First-principles data

We ran PBEsol ΔSCF on r²SCAN geometries on an O atom (bonded to 3 Al at 1.73 to 1.82 Å; 2.8 Å from the defect's centre; 3.3 Å into the amorphous Al2O3 from the electrode's outer plane) at N on O's site (1.2 Å outside the electrode's outer plane) in a stack of metal-insulator-metal stack (amorphous Al$_2$O$_3$, W(110) electrodes, O excess of 6.2 atoms/nm²) (remark: atoms' shifts narrowly missed their lab check; one small model of the interface; the stack has a lower, rebuilt form; the shift's zero is unsure by a few tenths of an eV) and found that its core-level O 1s binding-energy shift (relative to the mean line 3 to 5.5 Å from the metal in the amorphous Al2O3 without the defect) is -0.25 eV, its initial-state part of the O 1s shift (relative to the mean line 3 to 5.5 Å from the metal in the amorphous Al2O3 without the defect) is -0.27 eV and its final-state (screening) part of the O 1s shift (relative to the mean line 3 to 5.5 Å from the metal in the amorphous Al2O3 without the defect) is 0.02 eV.
When Be-Ge codoped zincblende AlN with 16.7% and 16.7% of the cations replaced, respectively (stress-free, one quasi-random Al32Be8Ge8N48 cell) is calculated with r²SCAN+rVV10 (remark: not checked against measurements), the energy relative to the wurtzite phase is 8.4 meV per formula unit.
We ran HSE06 on r²SCAN geometries on an O atom (bonded to 1 In and 3 Zn; 2.93 Å from the defect) at an O vacancy with one H 2.9 Å away (charge -1; as H on metal; the missing O was bonded to 1 In and 3 Zn; the metals nearest to the vacant site are Zn at 1.5 Å, Zn at 1.6 Å, Zn at 1.9 Å, In at 2.7 Å and In at 2.9 Å) in amorphous In-Zn mixed oxide with a molar In-to-Zn ratio of 1:2 (remark: such values missed their lab check; a learned potential made the glass; metals trap two of the electrons, and in HSE06 such forms are almost never as stable as charge +1) and found that its quadrupole coupling C_Q of ¹⁷O is 1.33 MHz.
When an O atom (bonded to 3 Ga; 3.15 Å from the defect) at interstitial H (charge -1; as a hydroxyl; nearest metals Ga at 2.3 Å, Ga at 2.8 Å, Ga at 2.8 Å, Ga at 2.8 Å and Ga at 3.2 Å) in amorphous In-Ga mixed oxide with a molar In-to-Ga ratio of 1:5 is calculated with HSE06 on r²SCAN geometries (remark: such values missed their lab check; a learned potential made the glass; the structure isn't a minimum in HSE06; metals trap two of the electrons, and in HSE06 such forms are almost never as stable as charge +1; the sign means little, as η is near 1), the quadrupole coupling C_Q of ¹⁷O is -3.40 MHz.
When Zn$_2$SnO$_4$ (P$_{4122}$), with 25% of Sn replaced by Ta (3.1 × 10^21 cm^-3) (periodic array of neutral dopants, at the undoped r2SCAN lattice, no spin-orbit coupling) is calculated with r²SCAN (remark: the same calculation in HSE06 missed its lab check), the calculated change in the band gap (undoped host with as many electrons in jellium) is -0.042 eV, the rise of the absorption edge (undoped host with as many electrons in jellium) is 1.892 eV, the optical effective mass (undoped host with as many electrons in jellium) is 0.585 m_e and the unscreened plasma energy (undoped host with as many electrons in jellium) is 2.70 eV.
When an N atom (in a molecule with no bond to the surface; bonded to 2 C and Si; accepting an H bond from O) of intact adsorbed trimethyl(pyrrolidino)silane on hydroxylated α-Al2O3(0001), with 15.3 bridging OH per nm² (coverage 0.73 per nm²) is calculated with HSE06 ΔSCF on r²SCAN+rVV10 geometries (remark: its lab check passed, but had no case like this), the core-level N 1s binding energy (from the vacuum level of the adsorbate-free surface, calibrated to one measured line) is 402.83 eV.
When V_Si near the SiO$_2$/4H-SiC(11$\bar{2}$0) interface (2.3 Å into the 4H-SiC from interface 1, at a site bonded to 4 C, Fermi level at the VBM of 4H-SiC, against Si) is calculated with HSE (remark: one site in one model; the defect moves or rebonds away from this site; not checked against measurements), the formation energy (charge -1) is 9.13 eV.
We ran HSE06 on r²SCAN geometries on interstitial As at the Lomer edge dislocation in Si (Fd$\bar{3}$m) (Burgers vector 1/2⟨110⟩, line along ⟨110⟩, glide plane (001), core structure: 5/7 ring, one defect per 15.4 Å of line) (remark: the same calculation in r2SCAN missed its lab check; the crystal between the cell's cores is strongly sheared) and found that its binding energy to the dislocation (positive if they attract, Fermi level 0.23 eV above the valence band) is 2.60 eV and its binding energy to the dislocation (positive if they attract, Fermi level 0.93 eV above the valence band) is 3.33 eV.
When an isolated Sn adatom at the A step of stepped Os(0001) (square microfacet) is calculated with transition-state theory on PBEsol with r²SCAN+rVV10's prefactor (remark: the same calculation in r2SCAN+rVV10 missed its lab check on barriers; only a scale, as the barrier is under 3 kT), the rate per path of descending the step by a hop (100 °C) is 8.2e+10 s⁻¹, the rate per path of descending the step by a hop (250 °C) is 1.7e+11 s⁻¹ and the rate per path of descending the step by a hop (400 °C) is 2.6e+11 s⁻¹.
We ran r²SCAN+rVV10 on a lone HF molecule on free-standing 2D h-BN with an 16-atom vacancy of four rings in a pyrene arrangement, the pore rim of 10 atoms each carrying one H (the relaxed defect's two sides differ, and one is called the upper, at the transition state for passing through) and found that its height of its centre of mass above the sheet's mid-plane is -0.50 Å, its lateral distance of its centre of mass from the defect's centre is 1.49 Å, its acute angle between the line from the molecule's F to its H and the sheet's normal is 65 degrees, its Bader charge of the molecule is -0.01 e, its shortest distance from the molecule's H to the sheet's H is 2.09 Å and its shortest distance from the molecule's F to the sheet's H is 2.35 Å.
We ran LC-ωPBE-D3(BJ)/SMD//B3LYP-D4 with no outer waters on the aqueous conversion of [Ru(C6H4O2)3]³⁻ (octahedral, doublet, ligand bound by 6 phenolic O) to [Ru(C6H4O2)2(C6H5O2)(OH)]³⁻ (octahedral, doublet, ligand bound by 5 phenolic O, protonated at phenolic O) (balanced by liquid water; ligand, in any protonation state: catecholate) (remark: not checked against measurements) and found that its standard Gibbs energy change at 25 °C is 14.6 kJ/mol.
When AlP (F-43m) with Ge on 1.56% of the Al sites (3.8×10²⁰ cm⁻³) (periodic array of neutral dopants, at the undoped r2SCAN lattice, no spin-orbit coupling) is calculated with LAK on r²SCAN geometries (remark: not checked against measurements; dopant states pin the Fermi level, so the carrier count is an estimate), the mean energy of the majority-spin Ge s level in the conduction band (above the valence band edge) is 2.45 eV, the bottom of the majority-spin Ge s level in the conduction band (above the valence band edge) is 2.25 eV, the top of the majority-spin Ge s level in the conduction band (above the valence band edge) is 2.52 eV, the filling of the majority-spin Ge s level in the conduction band is 62 % and the share on Ge of the majority-spin Ge s level in the conduction band is 29 %.
We ran PBEsol on HSE06 geometries on a palladium-for-titanium substitution in tetragonal SrTiO$_3$ (I4/mcm) (charge -2, spin 1, about Ci symmetry, nucleus: Ti with 6 O at 1.80 to 2.02 Å, 3.89 Å from the atom with the most spin, mean of 2 alike) (remark: hardly checked against measurements for such a metal; some of the distortion may be the host's own; the orbital term is left out, and may be large) and found that its axial ⁴⁷Ti hyperfine coupling b (A∥ = a + 2b) is -0.83 MHz.
When the band of the symmetric Si-C stretch of CH3 bonded to Si (one mode per cell) at the reacting site after the step SiMe3(NMe2) → SiMe3* + NMe2* on bare (111)-oriented Al (1.1 nm² cell) is calculated with GGA-PBEsol (remark: not checked against measurements; the product may have lower forms), the infrared intensity (per cell, field normal to the surface) is 7.2 km/mol.
When V_Ga close to the coherent Al$_{0.25}$Ga$_{0.75}$N/GaN(0001) heterointerface, Al$_{0.25}$Ga$_{0.75}$N strained to GaN (6.1 Å into the Al0.25Ga0.75N from interface 2, the N face, (000-1), of GaN against Al0.25Ga0.75N, at a site bonded to 4 N, Fermi level at the VBM of GaN, against α-Ga) is calculated with r²SCAN (remark: one site in one model; not checked against measurements), the formation energy (charge 0) is 7.44 eV, the formation energy (charge -1) is 8.30 eV, the formation energy (charge -2) is 9.51 eV and the formation energy (charge -3) is 11.12 eV.
We ran r²SCAN on cleavage on the (10-10) plane of Zr (P6$_3$/mmc) (cut between atomic planes 1.87 Å apart) and found that its density of broken bonds is 35.9 per nm² and its longitudinal elastic stiffness along the plane's normal is 153 GPa.
When the reaction Mg(SCH3)* + CH3SH(g) → Mg(SCH3)2* + H* (on O) at a top Mg atom (originally bonded to 5 O) on clean (100) surface of MgO (1.41 nm² cell) is calculated with RPBE//r²SCAN+rVV10 (remark: not checked against measurements; a state may be metastable), the reaction energy of the ligand's uptake is 0.36 eV.
When the aqueous oxidation of the Si-H bond of Si-H on the dimer of a nine-atom cage cut from Si(100) and capped with H (a cluster model of silicon) by peracetic acid (3 further explicit waters, etchant at 1 mol/L, one-step oxidation) is calculated with ωB97M-V/SMD//B3LYP-D4 (remark: this method missed its lab check), the continuum solvation part of the Gibbs energy barrier at 25 °C is -13.9 kJ/mol, the zero-point part of the Gibbs energy barrier at 25 °C is -2.0 kJ/mol, the thermal enthalpy part of the Gibbs energy barrier at 25 °C is 1.0 kJ/mol and the entropic (-TΔS) part of the Gibbs energy barrier at 25 °C is 54.9 kJ/mol.
We ran RPBE + dilute-defect thermodynamics on Al6Re (Cmcm) (0.2 at.% excess Al) (remark: the same calculation in r2SCAN missed its lab check on diffusion in compounds; a lower path may exist; may not be converged with the cell's size) and found that its effective activation energy at 300 °C of diffusion by the Re vacancy, formation plus migration (along c) is 4.15 eV.
We ran harmonic transition-state theory on rev-vdW-DF2 on the dissociation of adsorbed MoO$_2$I$_2$ into adsorbed MoOI$_2$ and O on CO-precovered Mo(110) (10.7 CO per nm²) (1.12 nm² cell) (remark: this method missed its lab check on clean surfaces' barriers; the layer rearranges into a higher form than its reference, and a lower one may exist; the saddle has no imaginary mode on a rigid slab; may be too fast, as any rise to the separated fragments isn't counted) and found that its log10 of the forward rate constant in s⁻¹ (200 °C) is 4.4, its log10 of the forward rate constant in s⁻¹ (300 °C) is 5.8 and its log10 of the forward rate constant in s⁻¹ (400 °C) is 6.8.
We ran GGA-PBEsol on thorium grain-boundary diffusion along the CSL Σ5 (310)[001] symmetric tilt boundary in face-centred cubic iridium (remark: the same calculation in r2SCAN missed its lab check) and found that its migration barrier of the pair of substitutional Th and a vacancy on Ir sites (along [001]) is 3.47 eV, its migration barrier of the pair of substitutional Th and a vacancy on Ir sites (along [1-30]) is 3.36 eV, its migration barrier of the Th interstitial or interstitialcy (along [001]) is 3.48 eV and its migration barrier of the Th interstitial or interstitialcy (along [1-30]) is 3.72 eV.
When interstitial C near the interface of amorphous Al2O3 on amorphous InGa3Zn2O8 (0.8 Å into the amorphous InGa3Zn2O8 from interface 2, bonded to 1 Ga + 2 O at charge +2, bonded to 1 Ga + 1 In + 1 O at charge 0) is calculated with TASK (remark: one site in one model; shallow levels aren't counted; includes a wider rearrangement of the stack), the stable charge with the Fermi level at the VBM of amorphous InGa3Zn2O8 is 2 e and the stable charge with the Fermi level at the CBM of amorphous InGa3Zn2O8 is 0.00 e.
We ran RPBE//r²SCAN+rVV10 on the reaction I* + H* → HI(g) (recombinative desorption) at two top atoms that face each other across a trough (Ge-I and Ge-H) on otherwise hydrogen-terminated Si(110) surface (1.25 nm² cell) (remark: r2SCAN+rVV10 missed its lab check on barriers; no saddle was found) and found that its activation barrier is 2.00 eV.
When a single Zr adatom on bare CoSi2(111), ending in a Si-Co-Si trilayer is calculated with r²SCAN+rVV10 (remark: this method missed its lab check on barriers), the hopping diffusion barrier in the easiest direction is 1.655 eV.